SevenNet-0 (machine-learned potential) run on ZrGeO4 (Cmmm, no. 65), under biaxial strain of -0.8% in the (010) plane finished: energy relative to the unstrained structure = 2.587 meV/atom, direction-averaged in-plane stress σ_ip (positive for tension) = -4.580 GPa
PET-OMAD-S (machine-learned potential) run on ZrIr2In (Fm-3m) (remark: doubtful: the cell is unstable against strain in DFT) finished: C11 = 103.9 GPa, C12 = 244.9 GPa, C44 = 101.9 GPa
r2SCAN+SOC run on BaSrCu2As2 (P-3m1, no. 164), cell parameters taken from BaSrPt2As2 finished: computed energy gap = 0.00 eV
r²SCAN run on SrAu2Zn2 (I4/mmm) finished: electrical resistivity at 300 K = 14.5 μΩ·cm
HSE run on Mn2RuC6As6 (P-31m, no. 162) finished: C44 = 5.43 GPa, highest spin moment of any atom = 4.548 Bohr magnetons, Hill-averaged Poisson ratio = 0.376, polycrystalline P-wave velocity = 2.836 km s⁻¹, shear sound speed (polycrystalline) = 1.265 km s⁻¹, elastic-constant Debye temperature T_D = 150.1 K
HSE run on LuP2O4Cl (P4/mmm, no. 123) finished: formation enthalpy = -1.58 eV per atom
r2SCAN+SOC run on HfAgPtZn (I-4m2, no. 119), cell parameters taken from HfRhPtZn finished: mean density of states in a window of roughly ±0.2 eV centred on E_F = 0.468 states/eV per atom, mean Fermi speed = 4.146 10⁵ m/s
LDA run on Mn3Fe (Pm-3m, no. 221) finished: atomic volume = 10.0 Å³/atom